According to a collision-limit estimate on ωB97M(2)//PBE0-D3(BJ), the gas-phase reaction InCl2(Me-amd) → InCl2 + Me-amd (Me-amd: N,N'-dimethylacetamidinato) (remark: not checked against measurements) has a log10 of the upper limit to the high-pressure-limit rate constant (s⁻¹) at 200 °C of -19.0, a log10 of the upper limit to the high-pressure-limit rate constant (s⁻¹) at 300 °C of -12.2 and a log10 of the upper limit to the high-pressure-limit rate constant (s⁻¹) at 400 °C of -7.4.